{"formula": "alpha-Al2O3", "sg": "R-3c", "case": "Cl on O's site next to Ga on Al's site, charge +2, spin 1/2, about C1 symmetry, nucleus: O with 3 Al at 1.86 to 2.01 Å, with the most spin", "xc": "DD-PBE0 on HSE06 geometries", "isotropic ¹⁷O hyperfine coupling a [MHz]": -58.5, "axial ¹⁷O hyperfine coupling b (A∥ = a + 2b) [MHz]": -103, "quadrupole coupling eQVzz/h of ¹⁷O [MHz]": -10.6, "net spin on the atom (in its Voronoi cell) [electrons]": 0.644}
{"formula": "baddeleyite-type hafnia", "case": "(Lu_Hf + In_Hf) complex, charge -1, spin 1/2, about C1 symmetry, nucleus: O with 1 Hf at 2.10 Å, 1 Lu at 2.23 Å and 1 In at 2.28 Å, with the most spin", "xc": "PBEsol on HSE06 geometries", "remark": "this charge is never the stable one", "isotropic ¹⁷O hyperfine coupling a [MHz]": -18.6, "axial ¹⁷O hyperfine coupling b (A∥ = a + 2b) [MHz]": -77.7, "quadrupole coupling eQVzz/h of ¹⁷O [MHz]": -8.63, "net spin on the atom (in its Voronoi cell) [electrons]": 0.535}
{"formula": "monoclinic ZrO2", "sg": "P21/c", "case": "Mg on Zr's site next to Ti on Zr's site, charge -1, spin 1/2, about C1 symmetry, nucleus: O with 2 Zr at 2.01 to 2.04 Å and 1 Mg at 2.10 Å, 2.71 Å from the atom with the most spin", "xc": "r2SCAN on HSE06 geometries", "remark": "this charge is never the stable one; in a test radical the isotropic part was over 25% off the all-electron value", "isotropic ¹⁷O hyperfine coupling a [MHz]": -11.0, "axial ¹⁷O hyperfine coupling b (A∥ = a + 2b) [MHz]": -10.5}
{"formula": "periclase (magnesium oxide)", "case": "(v_O + B_Mg) complex, charge +2, spin 1/2, about Cs symmetry, nucleus: O with 6 Mg at 2.05 to 2.12 Å, 2.1 Å from the atom with the most spin, mean of 2 alike", "xc": "PBEsol on HSE06 geometries", "isotropic ¹⁷O hyperfine coupling a [MHz]": -21.1, "axial ¹⁷O hyperfine coupling b (A∥ = a + 2b) [MHz]": -3.38, "quadrupole coupling eQVzz/h of ¹⁷O [MHz]": -0.47, "net spin on the atom (in its Voronoi cell) [electrons]": 0.024}